According to HSE, HgSb2F12 (P-1, No. 2) has a calculated band gap of 5.2 eV.

According to r²SCAN, NbRu (P4/mmm, No. 123) has a calculated band gap of 0.0 eV.

At the HSE level, Tl3Ce3TiS8 (R-3m, No. 166) shows a calculated band gap of 1.3 eV.

According to r2SCAN+rVV10, Cs2Ho2NpSe6 (C2/m, No. 12) (remark: 4f levels left out) has a calculated band gap of 1.5 eV.

At the HSE level, Mn2Sn(PO4)3 (R-3c, No. 167) shows a calculated band gap of 0.0 eV.

At the r2SCAN+U level, CrCl2 (P2_1/c, No. 14) shows a calculated band gap of 1.9 eV.

At the r²SCAN level, Fe2Zn3 (I4/mmm, No. 139) shows a calculated band gap of 0.0 eV.

According to HSE, Fe2Si (Pnma, No. 62) has a calculated band gap of 0.0 eV.

At the HSE level, ordered MnI2.5Br0.5 (Pm, No. 6) shows a calculated band gap of 0.2 eV.

At the HSE level, RbTl2TmI6 (R3, No. 146) (remark: 4f levels left out) shows a calculated band gap of 4.0 eV.

At the r2SCAN+rVV10 level, SrAu3Sb (Cmcm, No. 63) shows a calculated band gap of 0.0 eV.

At the HSE level, Ba3Zr2TiO9 (P-3m1, No. 164) shows a calculated band gap of 4.1 eV.

At the HSE level, BiB3S6 (P1, No. 1) shows a calculated band gap of 1.8 eV.

At the HSE level, Ce(AsO4)Cl (C2/m, No. 12) shows a calculated band gap of 2.4 eV.

At the HSE level, Ba2CoF6 (Cmce, No. 64) shows a calculated band gap of 5.2 eV.

At the HSE level, Li3TlZn4F12 (Im-3, No. 204) shows a calculated band gap of 5.7 eV.